Calculated properties

r2SCAN+rVV10//rev-vdW-DF2 gives the CO adsorbate on the NiAl(110) slab with mixed Al–Ni termination and a pre-existing adlayer of 4.3 Al(CH3) units per nm² (0.94 nm² cell) (remark: the same calculation in rev-vdW-DF2 missed its lab check on clean surfaces) an adsorption energy E_ads (negative = bound) of -1.50 eV and a change in adsorption energy relative to the clean surface (positive = weaker binding) of -0.04 eV.
rev-vdW-DF2 predicts that Al(C2H5)2(CH3O)(ads) → Al(C2H5)(CH3O)(ads) + C2H5(ads) on Al-terminated ZrAl3-type ZrAl3(110) (remark: this method puts whole depositions too far uphill) has a ΔE of reaction with adsorbates at infinite separation of -0.16 eV.
PBEsol on HSE06 geometries predicts that a Pb dopant on a Ga site in hexagonal GaN (charge 0, spin 1/2, about C3v symmetry, nucleus: Pb with 4 N at 2.23 to 2.25 Å, part of the defect, 2.25 Å from the atom with the most spin) (remark: the isotropic part lacks core polarization) has a ²⁰⁷Pb isotropic hyperfine constant A_iso of 20577 MHz and a b for ²⁰⁷Pb (A∥ = a + 2b) of -1.33 MHz.
r2SCAN+rVV10 predicts that the reaction Zr-O + HCl → Zr-Cl + H-O of one molecule with one Zr-O bond in Zr2Al2O7 in the amorphous state (at one 2.18 Å bond picked as typical, with the attacked Zr bonded to 7 O, and the leaving O to 1 Al and 3 Zr at angles of 99°, 99° and 131° to the bond) (remark: a learned potential made the glass; other bonds change too; the molecule falls apart with no barrier; the attacked bond doesn't fully break; includes a lasting rearrangement of the glass) has a change in zero-point energy on reaction (from the free molecule and the empty glass) of 0.19 eV.
GGA-PBEsol predicts that the band of the O-H stretch of hydrogen-bonded OH bonded to Ga (one mode per cell) at the reacting site after the step O-H* + O-AlMe2* → (O)2AlMe* + CH4 (earlier: AlMe3 monomer binds at O-H and loses Me as CH4) on amorphous InGaZnO4 with 6.9 OH per nm² (1.2 nm² cell) (remark: not checked against measurements; one small patch, and a learned potential made the glass; another conformer than in r2SCAN+rVV10; the product may have lower forms) has a surface-normal component of the infrared intensity per cell of 0.2 km/mol.
r²SCAN gives Mg at the Mo(110)/TiN(001) coincidence interface (one solute atom per 0.84 nm², matched at 12:10 surface cells, rotated by 26.2°, TiN strained by -1.9% and -4.1%) (remark: not checked against measurements; an idealized interface, with no sites tried inside the TiN) a segregation energy at the preferred site with respect to the substitutional position in bulk Mo (negative = exothermic) of -0.64 eV.
HSE gives a Sc dopant on a Sn site in rutile SnO2 (in its lowest form at each charge) (remark: the supercell may bias an open shell's anisotropy; not checked against measurements) a lowest principal value of the force dipole tensor at defect charge q = 0 (positive when it dilates the crystal) of 1.4 eV, a median of the three elastic dipole tensor eigenvalues for the defect with charge 0 (positive when the crystal tends to expand) of 4.0 eV and a P1 in the 0 charge state (elastic dipole principal values ordered P1 ≥ P2 ≥ P3, positive for dilatation of the crystal) of 7.0 eV.
HISS predicts that an As dangling bond (backed by two Ga and one In) with Se in place of the As near the interface of Al2O3 on In0.5Ga0.5As(110) (0.6 Å into the In0.5Ga0.5As from interface 1, the upper (110) face of In0.5Ga0.5As against Al2O3) (remark: one site in one model; one charge is only metastable; the same calculation in HSE06 missed its lab check) has a +1/0 trap level above the In0.5Ga0.5As valence band edge of -0.04 eV.
G0W0@ωB97X-D3(BJ)//ωB97X-D3(BJ) gives gaseous SiCl3(iPr-amd) (name: trichloro(N,N'-diisopropylacetamidinato)silane) an ionization energy of occupied level 1, counted from the highest, degenerate levels grouped of 9.0 eV, an ionization energy of occupied level 2, counted from the highest, degenerate levels grouped of 10.3 eV, an ionization energy of occupied level 3, counted from the highest, degenerate levels grouped of 10.8 eV, an ionization energy of occupied level 4, counted from the highest, degenerate levels grouped of 11.1 eV, an ionization energy of occupied level 5, counted from the highest, degenerate levels grouped of 11.3 eV and an ionization energy of occupied level 6, counted from the highest, degenerate levels grouped of 11.7 eV.
GGA-PBEsol gives perovskite SrZrO3 with 2 Sc substituting for Zr and 1 O vacancy per 8 formula units (lowest arrangement found, stress-free, space group Pm, pseudocubic axes a ≤ b ≤ c) (remark: the same calculation in r2SCAN+rVV10 missed its lab check; the cell is polar, so this may be a frozen ferroelectric's response) an ω_soft (E ∥ a) of 112 cm^-1, a soft TO mode frequency for E ∥ b of 203 cm^-1, a frequency of the c-polarised soft phonon of 138 cm^-1, a soft-mode dielectric strength normalised to the sum over all polar phonons (E ∥ a) of 0.11, a relative contribution of the soft mode to the lattice dielectric constant along b of 0.14 and a soft-mode fraction of the ionic dielectric constant along c of 0.10.
B2GP-PLYP-D3(BJ)//ωB97X-D3(BJ) predicts that the gas-phase ion-pair formation e⁻ + PdMe2(PMe3) → PdMe(PMe3)⁺ + CH3⁻ + e⁻ (remark: not checked against measurements) has a reaction threshold energy from thermochemistry at 0 K of 7.80 eV.
LAK on r2SCAN geometries gives a Ga atom (bonded to 4 O at 1.83 to 1.87 Å) (the highest in coupling of 3 such) in Ga-Zn-O in the amorphous phase (Ga:Zn at. ratio 5:1) (defect-free, quenched sample 7) (remark: such values missed their lab check; a learned potential made the glass) a ⁷¹Ga C_Q of 6.7 MHz.
r2SCAN+rVV10//rev-vdW-DF2 predicts that the decomposition of adsorbed MoOCl4 to adsorbed MoCl4 and adsorbed O on silicon-terminated tetragonal MoSi2(112) with 16.9 extra silicon atoms preadsorbed per square nanometer (1.24 nm² cell) (remark: this method puts whole depositions too far uphill; the surface itself rearranges; the layer rearranges into a lower form than its reference; the layer has a lower arrangement that the search missed) has a ΔE of reaction with adsorbates at infinite separation of -1.42 eV.
TASK on r2SCAN geometries predicts that Se-doped AlP (F-43m, 6.25% of P sites substituted, 1.5×10²¹ cm⁻³) (periodic array of neutral dopants, at the undoped r2SCAN lattice, no spin-orbit coupling) (remark: the same calculation in HSE06 missed its lab check) has a calculated host band gap change from the same number of free electrons alone (jellium countercharge, no dopant atoms) of -0.093 eV, a m*e,opt of the undoped host at matched carrier density with jellium compensation of 0.427 m₀ and a bare plasma frequency ωp of the dopant-free host with equally many electrons in jellium of 2.22 eV.
DD-PBE0 + transition-state theory with r2SCAN prefactors gives H_i defect in amorphous Ga-Zn oxide, cation ratio Ga:Zn = 1:5 (150-atom sample no. 4) (remark: a learned potential made the glass; the activation energy is too high, to judge by measurements) a log10 of the defect diffusion coefficient in cm²/s at 200 °C, with the Fermi level at the CBM and trapping at charge -1 of -15.1.
HSE predicts that a Sc dopant on a Hf site in orthorhombic HfO2 (hafnium oxide) [Pca2_1] (charge 0, spin 1/2, about C1 symmetry, nucleus: Sc with 7 O at 2.11 to 2.31 Å, part of the defect, 2.16 Å from the atom with the most spin) (remark: not checked against measurements; a lower, rearranged state exists; the electron may be partly the host's own) has a ⁴⁵Sc quadrupolar coupling constant CQ of 9.69 MHz and an asymmetry parameter of the electric-field-gradient (EFG) tensor of 0.72.